DFT results

According to r2SCAN, Sr<sub>Ba</sub> (5-fold site) in Ba<sub>3</sub>WO<sub>6</sub> (tribarium tungstate) (space group C2/m) (substitution level 1/12) has a cell parameter a of 10.50 Å, a b-axis length of 6.104 Å, a unit cell dimension c of 6.286 Å, a doped-site bond distance d<sub>avg</sub>, averaged over the 5 nearest neighbours of 2.556 Å and a relative variation of the volume per atom of -0.770 %. According to PET-MAD-S 1.6 (machine-learned potential), Zn<sub>Cu</sub> (site 2 of 4) in Cu4 Pd1 (space group P4<sub>2</sub>/m) (substitution level 1/32) has a ΔE<sub>sub</sub> of -0.72 eV. According to SevenNet-l3i5 (machine-learned potential), Cs<sub>i</sub>[0] in Cs1 I1 O6 Ti1 (space group P312) (27-atom supercell, referenced to the pure elements) has an E<sub>f</sub> of -1.59 eV. At the WC level, AgGaS<sub>2</sub> (silver thiogallate) (space group P3m1) shows a computed VBM–CBM gap of 0.77 eV. As measured, AgGaS2 (phase not stated) has a band gap of 2.7 eV (single crystal, approximate). At the BEEF-vdW level, Ge1 N1 Sc6 Sn1 (space group F-43m) shows a ΔE<sub>f</sub> of -0.77 eV/atom. At the HSEsol level, Pd<sub>Ru</sub> in B2 ruthenium aluminide (substitution level 1/16) shows a density of states N(E) averaged over approximately E<sub>F</sub> ± 0.4 eV of 0.507 states/eV per atom. At the HSE06 level, a (010) slab of Co2 Fe5 Mn1 (space group Cmm2) (d<sub>slab</sub> = 3.9 Å) (remark: doubtful: it includes the strain energy of another functional's geometry) shows a surface energy per unit area of 2.37 J/m^2. According to HSE06, Ge<sub>Sn</sub> in Se8 Sn2 Zr3 (space group C2/m) (substitution level 1/4) has a computed largest gap near E<sub>F</sub> of 1.246 eV and a computed HOMO-LUMO energy gap ΔE<sub>HL</sub> of 1.246 eV. According to PBEsol, Sb<sub>S</sub> in epsilon-indium(III) sulfide (substitution level 1/24) has a ΔE<sub>sub</sub> of 2.56 eV. At the HSE06 level, a (100) slab of O3 Sr1 Tc1 (space group C2/m) (d<sub>slab</sub> = 18.2 Å) shows a computed E<sub>g</sub>^dir of 1.527 eV. According to HSE06, a (100) slab of Mn1 Pt7 Si2 (space group I4/mmm) (d<sub>slab</sub> = 5.9 Å) (remark: not the ground state) has a density of states N(E) averaged over approximately E<sub>F</sub> ± 0.2 eV of 0.321 states/eV per atom, an electron spin polarization in an energy window around E<sub>F</sub> of 1.77 % and a maximum local spin moment of 4.528 Bohr magnetons. According to r2SCAN, Sc<sub>Ca</sub> in Ca4 Ge1 P1 (space group P4/mmm) (substitution level 1/16) has a density of states N(E) averaged over approximately E<sub>F</sub> ± 0.4 eV of 0.411 states/eV per atom. At the BEEF-vdW level, C<sub>N</sub> in N2 Te1 U2 (space group I4/mmm) (substitution level 1/10) shows a density of states N(E) averaged over approximately E<sub>F</sub> ± 0.4 eV of 1.329 states/eV per atom, an electron spin polarization in an energy window around E<sub>F</sub> of 96.92 %, a total spin moment m<sub>s</sub> of the cell of 19 Bohr magnetons and a maximum local spin moment of 1.934 Bohr magnetons. At the SG4 level, a (101) slab of Al4 Mo2 Sc1 (space group I4/mmm) (d<sub>slab</sub> = 12.3 Å) shows an electron work function of 4.52 eV. At the r2SCAN level, ordered Zr<sub>1.5</sub>Ti<sub>0.5</sub>NbSb (space group I4mm) shows an atomic volume of 20.4 Å³/atom. According to SG4, Sr substituting for Ba in Ba2Au4AgZn3 (space group C222) (1 in 6) (remark: doubtful: it includes the strain energy of another functional's geometry) has a ΔE<sub>sub</sub> of 0.03 eV.